Computed values

formula & symmetry & case & method & result & experiment \\
\hline
B3 MgSe & - & +1.12% [001]/[110] shear strain & HISS+SOC & calculated direct band gap 3.908 eV; m$_h$* (harmonic average over directions) 0.534 m_e & unstrained MgSe (zinc blende, F-43m): band gap = 4.05 eV (300 K) \\
TaZrScO$_6$ & P4$_2$nm & P = 15 GPa & DD-RSH-CAM & calculated direct band gap 6.158 eV & - \\